Simulation summary

decomposition of surface Rh(acac)(CO)2 to Rh(acac)(CO)* and adsorbed CO on Rh(100), acac: acetylacetonate
functional: harmonic transition-state theory on rev-vdW-DF2
remark: this method missed its lab check on barriers
log10 of the forward rate constant in s⁻¹ at 200 °C: 10.5
log10 of the forward rate constant in s⁻¹ at 300 °C: 10.9
log10 of the forward rate constant in s⁻¹ at 400 °C: 11.2
log10 of the reverse rate constant in s⁻¹ at 300 °C, per site at unit coverages: 9.6
log10 of the reactive sticking coefficient at 300 °C: 0.0

α-cristobalite SiO2(101) with a single-silanol density of 4.9 nm⁻², band of the scissor of CH2 bonded to C and N (mixed with the antisymmetric deformation of CH3 bonded to C; 2 modes per cell) at the reacting site after the step O-H* + SiMe3(NEt2) → O-SiMe2(NEt2)* + CH4, cell covering 1.6 square nanometres
functional: PBEsol
remark: such values missed their lab check in r2SCAN+rVV10; the product may have lower forms
intensity-weighted mean harmonic frequency: 1433 cm-1

beta-Si3N4 [P63/m], P on Si's site next to a vacancy of N, on the N site with 3 Si neighbours at a mean 1.74 Å, net spin 0 μB at charge -2 and 1 μB at charge -3
functional: DD-r2SCAN
remark: a lower electronic state was found; it has rearranged away from the named sites; such values missed their lab check
structural relaxation energy of the q = -2 state from the atomic positions of the q = -3 state: 1.36 eV
Huang–Rhys factor in charge state -2, starting from the geometry of charge state -3: 26
effective phonon energy ħΩ in charge state -2, along the -2/-3 configuration coordinate: 46 meV
structural relaxation energy of the q = -3 state from the atomic positions of the q = -2 state: 1.71 eV
Huang–Rhys factor in charge state -3, starting from the geometry of charge state -2: 63
effective phonon energy ħΩ in charge state -3, along the -2/-3 configuration coordinate: 24 meV

nitrogen at the sigma-3 (110) CSL twist boundary of body-centred cubic W, one segregated atom for every 0.85 nm² of boundary
functional: r2SCAN
remark: only its sign was checked against measurements
ΔW_sep per solute atom (Rice-Wang), solute at the most stable site of either fracture surface, negative for embrittlement: -1.78 eV
work of separation with solute minus that without, per area (solute at the most stable site of either fracture surface): -0.33 J/m²

non-crystalline Al2O3 with F, in reconstructed form, one impact of a neutral 50 eV Ar atom, impinging along the normal, 0.1 Å off the middle of the widest gap between top atoms, lateral distances 0.39 Å to Al sitting 1.4 Å below the top and 1.55 Å to O sitting 0.9 Å below the top, 0 K slab, when the force on the projectile peaks
functional: RPBE on r2SCAN geometries
remark: not checked against measurements; one trajectory, not a mean; a learned potential made the glass
potential energy V (zero for the slab at rest with the projectile far away): 26.08 eV

CuAu-I ordered InGaAs2 [P-4m2], Si on In's site next to interstitial H, In and Ga in alternate (001) planes (the real alloy is mostly random), charge 0, Cs symmetry, local vibrational mode: the 2nd highest of 5, a bend or wag of H across its bond to Si
functional: RPBE at r2SCAN's lattice
harmonic mode frequency ω (64-site supercell, Brillouin zone sampled at one point): 872 cm-1

a-In–Ga–Zn–O with cation ratio In:Ga:Zn = 4:1:1, O atom (bonded to 2 Ga and 1 Zn; 3.42 Å from the defect) at an O vacancy holding one H (charge +1; as H on metal; the missing O was bonded to 2 In, 1 Ga and 1 Zn; nearest metals Ga at 1.6 Å, Zn at 2.1 Å, In at 2.4 Å, In at 2.5 Å and Ga at 3.2 Å)
functional: r2SCAN
remark: not checked against measurements; a learned potential made the glass; without the cell's charged background, about 0.2 eV higher per unit of positive charge; with the core hole its sign may differ
initial-state contribution to the O 1s binding energy shift from the average over O atoms in the defect-free film: 0.34 eV
O 1s binding energy shift in the initial-state approximation, relative to the same atom without the defect: 0.00 eV

hydroxylated monoclinic ZrO2 (001) with a bridging OH density of 7.5 nm⁻², reaction O-Zr(C5H5)(NMe2)2* + H2O → O-Zr(C5H5)(NMe2)(OH)* + HNMe2 (co-reactant's ligand exchange; following O-H* + ZrCp(NMe2)3 → O-Zr(C5H5)(NMe2)2* + HNMe2; the grafted Zr is bonded to two O and one OH of the surface), calculated in a cell of 1.07 square nanometers
functional: r2SCAN+rVV10
remark: not checked against measurements
ΔE_ads of the pre-reaction complex (negative when bound): -0.95 eV
energy of the separated products relative to the separated reactants: -0.46 eV
reaction energy from separated reactants to separated products at the most favorable site found: -1.26 eV
reaction energy ΔE_r before product desorption, referenced to the separated reactants: -1.33 eV
desorption energy of the gaseous byproduct: 0.86 eV